DFT results

According to HSE06-D3(BJ)//r²SCAN+rVV10 with a CCSD(T) cluster correction, the etch step (*O)2SiF2 + H(g) → (*O)SiHF2 + *O• (H• breaking the Si-O back bond, from the Si side) on amorphous SiO2 with a surface F coverage of 4.1 nm⁻² (reactant geometry around one Si of the site: r(Si-F) = 1.56, 1.58 Å, r(Si-O) = 1.60, 1.61 Å, the 1.60 Å bond dissociates, in-plane cell area 1.45 nm²) (remark: this method missed its lab check on barriers; a lower path may exist; one patch of a glass that a learned potential made; one site of one small amorphous model; semilocal DFT tends to lower or remove radicals' barriers; the surface is metastable, as it has a lower form) has an activation barrier (from the adsorbed state) of 2.84 eV, a transition-state energy (relative to the separated reactants) of 2.84 eV, a reverse barrier of 0.79 eV and an overall barrier (largest rise from any state to a later one) of 2.84 eV.